{"formula": "Cu2O(100) with 5.6 bridging OH per nm² (a model of copper's native oxide)", "case": "reaction O-H* + MoCl5 → O-MoCl4* + HCl at a full inhibitor layer of aniline (bound by aniline + OH* → C6H6N* + H2O; 4.2 per nm²), less one molecule per cell,, 1.43 nm² cell", "xc": "HSE06-D3(BJ)//r2SCAN+rVV10", "remark": "not checked against measurements; its electronic state is in doubt", "E(separated products) − E(separated reactants) [eV]": -1.00}
{"formula": "substrate-free HfO2 film with a thickness of 6 cation layers, cut parallel to the (011) plane of the polar Pca21 crystal", "case": "polar along c, each face carrying 3 H2O per 37 Å² cell, with 1 H⁺ fewer on the positive face and 1 more on the negative face", "xc": "HSE06 on r2SCAN+rVV10 geometries", "remark": "not checked against measurements", "surface formation energy (mean of both faces, relative to the crystal and free H2O at 0 K) [J m⁻²]": -0.08, "E − E_ref (ref.: bulk monoclinic P21/c with isolated H2O at 0 K) [meV per cation]": 40.6, "bulk energy of the parent phase with respect to monoclinic P21/c bulk [meV per cation]": 72.4, "reaction energy per cell of the bare film taking up H2O (negative when exothermic) [eV]": -8.704}
{"formula": "amorphous InGaZnO4 surface bearing 6.9 OH per square nanometre", "case": "etch step *In + *OH + HF(g) + HF(g) → *In-F + HF(g) + H2O(g) (HF turning OH into H2O, with a second HF as the proton's relay, with its F going to In), 1.16 nm² surface cell", "xc": "RPBE//r2SCAN+rVV10", "remark": "not checked against measurements; one patch of a glass that a learned potential made; the surface is metastable, as it has a lower form", "E_ads of both molecules together before reaction (negative if bound) [eV]": -1.08, "energy of reaction between the separated reactants and the separated products [eV]": -0.63, "reaction energy from the separated reactants to the adsorbed products, before desorption [eV]": -1.44, "desorption energy of the two gaseous products together [eV]": 0.82}
{"formula": "2×1-reconstructed clean Si(001)", "case": "reaction Te (adatom) + Si (top layer) → Te (top layer) + Si (adatom) (an adatom's exchange into the top layer), 2.36 nm² surface cell", "xc": "HSE06-D3(BJ)//r2SCAN+rVV10", "remark": "not checked against measurements; a structure isn't fully relaxed", "reaction barrier [eV]": 1.80, "activation energy of the reverse reaction [eV]": 0.99}
{"formula": "MgO", "sg": "Fm-3m", "case": "Y on Mg's site, charge +1, atom: O with 5 Mg at 2.05 to 2.16 Å and 1 Y at 2.19 Å, 2.2 Å from the defect", "xc": "r2SCAN", "ground-state q_Bader(O) [e]": -1.61, "Δq_Bader(O) relative to the pristine bulk [e]": 0.06}
{"formula": "amorphous Si3N4 with surface densities of 4.3 NH2 and 4.3 NH per nm²", "case": "reaction N-H* + Ru(EtCp)(NC4H4) → N-Ru(EtCp)* + pyrrole (Ru(EtCp)(NC4H4) = (ethylcyclopentadienyl)(pyrrolyl)ruthenium) at a full inhibitor layer of acetylacetone (enol) (bound by Hacac + NH2* → C5H7O2* + NH3; 3.4 per nm²), less one molecule per cell,, lateral cell area 1.16 nm², under 10 Pa of gas", "xc": "transition-state theory on r2SCAN+rVV10", "remark": "not checked against measurements; its edge-sharing tetrahedra may be unusually reactive; one patch of a glass that a learned potential made; the slab has a lower form; with estimated vibrations", "Ea(from adsorbed state, 250 °C) in the Arrhenius rate law [eV]": 2.45, "log10 of the prefactor of the reaction from the adsorbed state in s⁻¹ at 250 °C": 12.2, "log10 k_fwd (k_fwd in s⁻¹, adsorbed reactant) at 250 °C": -11.4, "log10 of the backward rate constant (s⁻¹) at 250 °C": 9.8, "Arrhenius desorption energy E_des of the gaseous product, T = 250 °C [eV]": 0.70, "log10 A (s⁻¹) for desorption of the gaseous product at 250 °C": 18.7}
{"formula": "(21-32) twin in hcp Ti", "xc": "PBEsol", "remark": "the same calculation in r2SCAN missed its lab check; may depend on the cell's size", "GB energy [J m⁻²]": 0.729}
{"formula": "the gas-phase oxidative addition MoHCp(CO)2 + NH3 → MoH2(NH2)Cp(CO)2", "xc": "transition-state theory with Eckart tunneling on PBE0-D3(BJ)//ωB97X-D3(BJ)", "remark": "the same calculation in ωB97M-V missed its lab check on rates; may be far slower at low pressure; the pair may be trapped as a complex", "log10 of the bimolecular rate constant in cm³/(molecule·s) at 100 °C (high-pressure limit)": -16.8, "log10 of the bimolecular rate constant in cm³/(molecule·s) at 200 °C (high-pressure limit)": -16.1, "log10 of the bimolecular rate constant in cm³/(molecule·s) at 300 °C (high-pressure limit)": -15.7, "log10 of the bimolecular rate constant in cm³/(molecule·s) at 400 °C (high-pressure limit)": -15.3}
{"formula": "hexagonal germanium(IV) oxide", "case": "O vacancy, charge +1, spin 1/2, about C1 symmetry, nucleus: O with 2 Ge at 1.74 to 1.75 Å, 3.33 Å from the atom with the most spin", "xc": "DD-PBE0 on HSE06 geometries", "remark": "this charge is never the stable one", "¹⁷O Fermi contact term [MHz]": -6.87, "axial component of the ¹⁷O hyperfine tensor, (A∥ − A_iso)/2 [MHz]": -0.87, "¹⁷O quadrupolar coupling constant CQ [MHz]": -7.54, "spin density integrated over the atom's Voronoi cell [electrons]": 0.013}
{"formula": "the gas-phase ion-pair formation e⁻ + In(CH2Ph)Cl2 → In(CH2Ph)Cl⁺ + Cl⁻ + e⁻", "xc": "ωB97M-V//ωB97X-D3(BJ)", "remark": "not checked against measurements", "thermochemical onset at 0 K [eV]": 7.04}
{"formula": "methylated amorphous SiO2 (a model of SiOCH), with 2.8 Si-CH3 and 1.4 OH per nm²", "case": "reaction O-H* + Hf(MeCp)2Me2 → O-Hf(MeCp)Me2* + MeCpH (Hf(MeCp)2Me2 = dimethylbis(methylcyclopentadienyl)hafnium), 1.45 nm² cell", "xc": "ωB97M-V//r2SCAN+rVV10", "remark": "r2SCAN+rVV10 missed its lab check on barriers; one patch of a glass that a learned potential made; the slab may have a lower form", "Ea from the adsorbed state [eV]": 1.44, "apparent activation energy relative to the separated reactants [eV]": 0.55}
{"formula": "vapor-phase HOCH2CH2OH splitting into two neutral CH2OH species", "case": "parent molecule: ethylene glycol", "xc": "CCSD(T)//ωB97X-D3(BJ)", "remark": "not checked against measurements", "D_0 [eV]": 3.60}
{"formula": "S substituting for Si at the coincidence interface of Si-terminated CoSi2(111) with two sheets of graphene", "case": "one solute atom per 1.10 nm², matched at 3:7 surface cells, rotated by 10.9°, graphene strained by 0.1% and 0.1%", "xc": "RPBE+D4", "remark": "the same calculation in r2SCAN missed its lab check; an idealized interface, with no sites tried inside the graphene", "Rice-Wang strengthening energy per solute atom (positive = strengthening, negative = embrittling), solute remaining on the CoSi2 surface [eV]": 0.00}
{"formula": "zinc-doped TiO2 anatase (1 Zn in place of titanium and 1 vacant oxygen site in 16 formula units)", "case": "lowest-energy configuration found, zero stress, space group Pm, axes of the ideal anatase cell with a ≤ b", "xc": "r2SCAN+rVV10", "remark": "not checked against measurements; the cell is polar, so this may be a frozen ferroelectric's response; includes local shifts around the defects", "ionic polarization calculated from formal charges [μC/cm²]": 2.3}
{"formula": "MFM capacitor at V = 0 (film: Pca21 Hf0.5Zr0.5O2 (001), both electrodes: W (110))", "case": "8 cation planes thick, ordered alloy, bcc W strained to fit the film, abrupt single-domain model, polarization counted from cubic fluorite, with W in place of all the outermost cations and 1 O added for each outermost cation at its top interface, polarized toward the top interface, planes counted from the interface that the polarization points away from", "xc": "r2SCAN+rVV10", "remark": "not checked against measurements", "layer-resolved out-of-plane cation–anion polar shift (cation layer 2) [Å]": 0.27, "layer-resolved out-of-plane cation–anion polar shift (cation layer 3) [Å]": 0.29, "layer-resolved out-of-plane cation–anion polar shift (cation layer 4) [Å]": 0.29, "layer-resolved out-of-plane cation–anion polar shift (cation layer 5) [Å]": 0.29, "layer-resolved out-of-plane cation–anion polar shift (cation layer 6) [Å]": 0.30, "layer-resolved out-of-plane cation–anion polar shift (cation layer 7) [Å]": 0.31}
{"formula": "splitting of chemisorbed CH2CHCHC into adsorbed CHCHCHC and a hydrogen adatom on Si-terminated C54-type TiSi2(111)", "xc": "harmonic transition-state theory on r2SCAN+rVV10//rev-vdW-DF2", "remark": "the same calculation in rev-vdW-DF2 missed its lab check on barriers; the surface itself rearranges", "log10 of the forward rate coefficient in s⁻¹ at 200 °C": 5.6, "log10 of the forward rate coefficient in s⁻¹ at 300 °C": 7.0, "log10 of the forward rate coefficient in s⁻¹ at 400 °C": 8.0, "log10(k_rev/s⁻¹) at 300 °C, per site at unit coverages": 7.4}